At the LAK on r²SCAN geometries level, an O atom (bonded to 4 In at 2.08 to 2.32 Å) in non-crystalline In-Ga oxide of metal composition In:Ga = 2:1 (undefected host, quenched structure no. 3) (remark: such values missed their lab check; a learned potential made the glass) shows a NQCC C_Q for ¹⁷O of -0.60 MHz. According to r2SCAN, an O atom (bonded to 1 Ga and 3 Zn; 3.70 Å from the defect) at interstitial H (charge +1; as a hydroxyl; nearest metals Zn at 2.4 Å, Zn at 2.4 Å, Zn at 2.5 Å, In at 2.8 Å and Ga at 2.8 Å) in amorphous In-Ga-Zn oxide (In:Ga:Zn = 1:3:6) (remark: such values missed their lab check; a learned potential made the glass; includes a lasting rearrangement of the glass) has a NQCC C_Q for ¹⁷O of 2.65 MHz and an asymmetry parameter η of the electric field gradient tensor of 0.22. At the LAK on r²SCAN geometries level, an O atom (bonded to 4 In at 2.15 to 2.56 Å) in amorphous In-Ga-Zn oxide (In:Ga:Zn = 3:2:1) (defect-free, quenched sample 3) (remark: such values missed their lab check; a learned potential made the glass) shows a NQCC C_Q for ¹⁷O of 3.42 MHz. At the r²SCAN with semicore states level, an O atom (bonded to 3 Ga and 1 Zn at 1.87 to 2.29 Å) in amorphous indium gallium zinc oxide with an atomic ratio of In:Ga:Zn = 2:3:1 (undefected host, quenched structure no. 7) (remark: such values missed their lab check; a learned potential made the glass) shows a NQCC C_Q for ¹⁷O of 2.39 MHz. According to r²SCAN with semicore states, an O atom (bonded to 3 In at 2.05 to 2.12 Å) in non-crystalline In-Zn oxide of metal composition In:Zn = 2:1 (undefected host, quenched structure no. 5) (remark: such values missed their lab check; a learned potential made the glass) has a NQCC C_Q for ¹⁷O of 5.52 MHz. At the r2SCAN level, an O atom (bonded to 3 In; 2.90 Å from the defect) (the lower in coupling of 2 such) at interstitial H (charge -1; as H on metal; nearest metals In at 1.8 Å, In at 2.2 Å, In at 2.8 Å, Ga at 3.6 Å and In at 3.6 Å) in amorphous indium gallium zinc oxide with an atomic ratio of In:Ga:Zn = 3:1:1 (remark: such values missed their lab check; a learned potential made the glass; the structure isn't a minimum in HSE06; usually not the lowest form at this charge; includes a lasting rearrangement of the glass) shows a NQCC C_Q for ¹⁷O of 4.34 MHz and an asymmetry parameter η of the electric field gradient tensor of 0.42. At the r2SCAN level, an O atom (bonded to 2 Ga and 1 Zn; 2.98 Å from the defect) at an O vacancy holding one H (charge +1; as H on metal; the missing O was bonded to 1 Ga and 3 Zn; nearest metals Ga at 1.8 Å, Zn at 2.0 Å, Zn at 2.5 Å, Zn at 2.7 Å and Ga at 3.2 Å) in non-crystalline Ga-Zn oxide of metal composition Ga:Zn = 1:5 (remark: such values missed their lab check; a learned potential made the glass) shows a NQCC C_Q for ¹⁷O of 4.95 MHz and an asymmetry parameter η of the electric field gradient tensor of 0.52. At the LAK on r²SCAN geometries level, an O atom (bonded to 2 Ga and 2 Zn; 3.25 Å from the defect) at an O vacancy (charge +2; the missing O was bonded to 1 Ga and 3 Zn; nearest metals Ga at 1.8 Å, Zn at 2.2 Å, Zn at 2.3 Å, Zn at 2.3 Å and Zn at 3.1 Å) in non-crystalline Ga-Zn oxide of metal composition Ga:Zn = 1:2 (remark: such values missed their lab check; a learned potential made the glass) shows a NQCC C_Q for ¹⁷O of -2.58 MHz.